1. LiY2CuSe4 [No. 166]: HSE06 computed VBM–CBM gap 1.2 eV
2. K2AgCuCl6 [No. 14]: r2SCAN+rVV10 computed VBM–CBM gap 0.0 eV
3. NaBr3 [C2/m]: r2SCAN computed VBM–CBM gap 1.9 eV
4. NbReS2Br2 [Imm2]: HSE06 computed VBM–CBM gap 0.9 eV